r²SCAN+D3(BJ) gives Mo4S4SeTe3 (space group Pm) (-0.5% biaxial strain in the (001) plane) (remark: doubtful) an electron effective mass m* of 0.71 m_0.

GLLB-SC gives Sr2TiSnO6 (strontium titanium tin oxide) (space group I4/m, tetragonal) (-4.5% biaxial strain in the (100) plane) (remark: doubtful) an electron effective mass m* of 0.88 m_0.